First-principles data

Formula; Theory; Remark; Result
SrF₂(111) on a ThSiO₄(100) substrate; r²SCAN+rVV10; -; "W_sep 1.10 J/m^2; closest atomic contact across the interface 2.30 Å; interfacial dipole -0.186 eV"
Pmmn CrSBr(001) on P42/mnm TiO2(101); r²SCAN+rVV10; -; "W_sep 0.317 J/m^2; closest atomic contact across the interface 3.13 Å; interfacial dipole -0.679 eV"
Ti₂AlC(0001) on a c-BN(100) substrate, coincidence cell 2; r²SCAN+rVV10; this method failed a lab check: work of separation; W_sep 5.69 J/m^2
Bi(01-12) on a CdO(100) substrate; r²SCAN+rVV10; this method failed a lab check: work of separation; W_sep 0.739 J/m^2
LaSe(100) on a WB₂(0001) substrate, coincidence cell 2; r²SCAN+rVV10; -; "W_sep 2.40 J/m^2; closest atomic contact across the interface 2.67 Å; junction contact potential -4.17 eV"
Tl(0001) on a TiO₂(100) [P4₂/mnm] substrate; r²SCAN+rVV10; this method failed a lab check: work of separation; W_sep 0.574 J/m^2
Pt₂Ge(10-10) on a cubic ZnS(110) substrate; r²SCAN+rVV10; this method failed a lab check: work of separation; W_sep 1.12 J/m^2
NaBr(110) on a RbO(001) substrate; r²SCAN+rVV10; -; "W_sep 0.206 J/m^2; closest atomic contact across the interface 3.66 Å; interfacial dipole 0.702 eV"
Ti₅Si₃(10-10) on an AlSb(110) substrate; r²SCAN+rVV10; this method failed a lab check: work of separation; W_sep 2.20 J/m^2
Fm-3m HfN(100) on Fm-3m MgO(100), fit 2; r²SCAN+rVV10; this method failed a lab check: work of separation; W_sep 0.660 J/m^2
Ba₂ZrO₄(110) on a CdZnTe₂(100) [zincblende (110)] substrate; r²SCAN+rVV10; -; "W_sep 0.664 J/m^2; closest atomic contact across the interface 1.91 Å; interfacial dipole -0.838 eV"
Pm-3m YPt3(100) on Fm-3m LiI(100), fit 2; r²SCAN+rVV10; this method failed a lab check: work of separation; W_sep 0.967 J/m^2
Ti₃Se₄(10-10) on a NaBr(110) substrate, coincidence cell 2; r²SCAN+rVV10; this method failed a lab check: work of separation; W_sep 0.562 J/m^2
Al(110) on a hexagonal Si₃N₄(10-10) substrate, coincidence cell 2; r²SCAN+rVV10; this method failed a lab check: work of separation; W_sep 2.75 J/m^2
BiTaO₄(010) on a Ca₂SnO₄(010) substrate; r²SCAN+rVV10; -; "W_sep 1.50 J/m^2; closest atomic contact across the interface 2.20 Å; interfacial dipole 0.135 eV"
RbBr(100) on a RbTmO₂(0001) substrate; r²SCAN+rVV10; -; "W_sep 0.118 J/m^2; closest atomic contact across the interface 3.73 Å; interfacial dipole -0.0716 eV"
ZnTe(110) on a BaSnO₃(100) substrate; r²SCAN+rVV10; -; "W_sep 0.720 J/m^2; closest atomic contact across the interface 2.01 Å; interfacial dipole 0.978 eV"
CdCl₂(0001) on an AlAs(110) substrate, coincidence cell 2; r²SCAN+rVV10; -; "W_sep 0.162 J/m^2; closest atomic contact across the interface 3.46 Å; interfacial dipole -0.0385 eV"
NiO(100) on a TiO₂(100) [P4₂/mnm] substrate; r²SCAN+rVV10; -; "W_sep 1.13 J/m^2; closest atomic contact across the interface 1.95 Å; interfacial dipole -1.52 eV"
RbF(100) on a Cu₂CdGeSe₄(001) substrate; r²SCAN+rVV10; -; "W_sep 0.369 J/m^2; closest atomic contact across the interface 2.11 Å; interfacial dipole -1.89 eV"
MgB₇(001) on a GeSe(001) substrate; r²SCAN+rVV10; -; "W_sep 1.47 J/m^2; closest atomic contact across the interface 2.07 Å; interfacial dipole 0.0176 eV"
TiC(100) on a VB₂(10-11) substrate, coincidence cell 2; r²SCAN+rVV10; -; "W_sep 2.56 J/m^2; closest atomic contact across the interface 1.58 Å; junction contact potential -0.137 eV"
ε-GaSe(0001) on a GeSe(100) substrate; r²SCAN+rVV10; -; "W_sep 0.287 J/m^2; closest atomic contact across the interface 3.46 Å; interfacial dipole -0.0979 eV"
In(001) on a MgO(100) substrate; r²SCAN+rVV10; this method failed a lab check: work of separation; W_sep 0.415 J/m^2
CrO₂(100) on a Fe₃C(110) substrate, coincidence cell 2; r²SCAN+rVV10; -; "W_sep 2.57 J/m^2; closest atomic contact across the interface 1.84 Å; junction contact potential 2.12 eV"
P6/mmm LaZn5(11-21) on F-43m BeS(100); r²SCAN+rVV10; this method failed a lab check: work of separation; W_sep 1.45 J/m^2
Ir₂Si(001) on a KHoS₂(0001) substrate; r²SCAN+rVV10; this method failed a lab check: work of separation; W_sep 0.485 J/m^2
CuS₂(100) on a CaTe(100) substrate; r²SCAN+rVV10; this method failed a lab check: work of separation; W_sep 0.365 J/m^2
LaPd₃(100) on a MgO(100) substrate; r²SCAN+rVV10; this method failed a lab check: work of separation; W_sep 1.31 J/m^2
Lu(0001) on a SrPd₅(0001) substrate; r²SCAN+rVV10; -; "W_sep 5.22 J/m^2; closest atomic contact across the interface 2.61 Å; junction contact potential -1.55 eV"
Cm ScAl3N4(010) [wurtzite (11-20)] on R-3c CaCO3(10-11); r²SCAN+rVV10; -; "W_sep 1.19 J/m^2; closest atomic contact across the interface 1.83 Å; interfacial dipole 0.190 eV"
TiN(100) on an AuZn(100) substrate, coincidence cell 4; r²SCAN+rVV10; -; "W_sep 1.48 J/m^2; closest atomic contact across the interface 2.49 Å; junction contact potential -2.22 eV"